DFT results

When PS₂Sc (space group #8) is calculated with PET-MAD-S 1.6 (machine-learned potential), the bulk modulus B_0 is 25 GPa.
We ran PET-MAD-S 1.6 (machine-learned potential) on Cu₂Ga₂YZr (space group #187) and found that its bulk modulus B_0 is 94 GPa.
We ran PBEsol on ZrNb2CN2 (space group I4mm) and found that its bulk modulus B_0 is 291 GPa.
When HgZn4S5 (space group I-4) is calculated with SevenNet-0 (machine-learned potential), the bulk modulus B_0 is 65 GPa.
We ran HISS on Zr2CuAs4 (space group P-4m2) and found that its bulk modulus B_0 is 116 GPa.
We ran PBEsol on AgPdScY (space group #38) and found that its bulk modulus B_0 is 87 GPa.
We ran PET-MAD-S 1.6 (machine-learned potential) on Mo₄NbTa (space group #156) and found that its bulk modulus B_0 is 167 GPa.
When La2CaSnO6 (space group R-3) is calculated with r2SCAN, the bulk modulus B_0 is 112 GPa.